DFT results

Crystal	System	Theory	Remark	Average in-plane Young's modulus of the sheet [N/m]
GeTe	sheet	MACE-MPA-0 (machine-learned potential)	doubtful: it relaxed to a cell whose proportions differ from the given one's by over 8%	23.30
lead bromide (PbBr2)	atomically thin sheet	PET-OMat-S (machine-learned potential)	-	14.28
MoSeTe	atomically thin sheet	PET-OMAD-S (machine-learned potential)	-	75.35
SnPtTe4	sheet	DFT-PBE	-	51.91